Simulation summary

At the CCSD(T) embedded in RPA+ level, interstitial He diffusion in zinc-blende GaSb (neutral) (remark: The region's orbitals weren't clearly set apart from the rest in both structures, so the two regions may not be alike) shows a migration energy E_m for 3D transport of 0.58 eV. At the DFT (r2SCAN) level, the (1 0 0) surface plane of Fe₄CaSr₃O₁₂ in Amm2 (terminated by Sr₂O₂ over Fe₂O₃ and, on the other side, terminated by Fe₂O₃ over O) shows an average surface energy of 1.17 J m-2 and a directionally averaged mean tensile surface stress f of 2.6 N/m. According to DFT (r2SCAN), the (0 1 0) surface plane of Sn₇TiO₁₆ in Immm (terminated by 4 O over TiSn₇O₈, from the bulk band edges) has an electron affinity χ of 5.61 eV. At the DFT (r2SCAN) level, a neutral vacancy on the O sublattice in BiLaO₄ in P2₁/c (lattice site 4e, (x, y, z) = (0.43, 0.1, 0.81), at the O-rich chemical potential) shows a defect formation enthalpy ΔH_f of 1.40 eV. At the r2SCAN with HSE06 band edges level, a vacancy on the Au sublattice in AuGeAs in C2 (in the growth environment that most promotes this defect) shows a defect formation energy ΔH_D,q (q = 0, E_F = E_V) of 2.14 eV, a defect formation energy ΔH_D,q (q = -1, E_F = E_V) of 2.15 eV, a defect formation energy ΔH_D,q (q = -2, E_F = E_V) of 2.84 eV and a defect formation energy ΔH_D,q (q = -3, E_F = E_V) of 3.67 eV. At the DD-RSH-CAM level, Se on Cd's site in Cd2SeS in P-4m2 (remark: further charges may be stable) shows an ε(+/2+) − E_v of 0.48 eV, an E_c − ε(+/2+) of 1.78 eV, an ε(0/+) − E_v of 0.79 eV and a donor ionization energy (0/+) of 1.47 eV. According to r2SCAN+rVV10, the (001) surface of Ga4GeSb2Te in I-42m (ending in half a plane of Ga over GeTe and, on the other side, ending in half a plane of Ga over 2 Sb) has an average surface energy of 0.89 J m-2, an energy separation of unfilled surface states below the conduction-band bottom of 0.25 eV and a directionally averaged mean tensile surface stress f of 0.3 N/m. At the r2SCAN with HSE06 band edges level, S on As's site in Sr2Zn2As3 in C2/m (site 4i at 0.35 0 0.71, in the growth that favours it most) shows a defect formation energy ΔH_D,q (q = +1, E_F = E_V) of 1.19 eV and a defect formation energy ΔH_D,q (q = 0, E_F = E_V) of 1.83 eV. According to DFT (r2SCAN), the (0 0 1) surface plane of SnCrO₄ in P2₁/c (terminated by O over O and CrSn) has a mean of the two principal surface stresses (tension positive) of 1.1 N/m. At the hybrid DFT (HSE06) level, the (1 1 1) surface plane of MgBa₂TeO₆ in Fm3̄m (terminated by a half-occupied layer of Mg over BaO₃, from the bulk band edges) shows an electron affinity χ of 1.12 eV. At the r2SCAN with HSE06 band edges level, a K substitutional on Ba in BaCl₂·H₂O in Pnma (remark: further charges may be stable) shows an emission linewidth at 300 K for electron capture by the 0 charge state of 0.79 eV. According to DFT (r2SCAN), a dilute La solute in epsilon-SnAg₃ (remark: it replaces Ag; with a chemical potential of 0.0 eV for the replaced atom) has an enthalpy of solution from the pure element of -0.66 eV. At the r2SCAN with HSE06 band edges level, a Cl substitutional on S in MgNa₆S₄ in P6₃mc (6c position, (x, y, z) = (0.19, 0.81, 0.6)) shows an ε(0/+) − E_v of 3.49 eV and a donor ionization energy (0/+) of 0.07 eV. According to r2SCAN+rVV10 with HSE06 band edges, N on Se's site in Mg2Ga2SeS4 in P-3m1 (remark: further charges may be stable) has a number of singly occupied orbitals in the 0 charge state of 1 and a number of singly occupied orbitals in the -1 charge state of 0.00. According to DFT (r2SCAN), the (2 0 1̄) surface plane of CuBSeS in Cc (terminated by Se over B and, on the other side, terminated by CuS over B) has an average surface energy of 0.31 J m-2, an energy separation of unfilled surface states below the conduction-band bottom of 0.51 eV and a directionally averaged mean tensile surface stress f of 1.5 N/m. According to DFT (r2SCAN), the (101̄1) surface plane of Zn₅Y in P6/mmm (terminated by a half-occupied layer of Zn over Zn and YZn₂) has an E_vac − E_F of 4.29 eV.